Calculated properties

CCSD(T)//ωB97X-D3(BJ) run on gas-phase dissociative electron attachment e⁻ + GeHMe2Cl → GeHMeCl + CH3⁻ (remark: not checked against measurements) finished: thermodynamic energy threshold E_thr at 0 K = 3.40 eV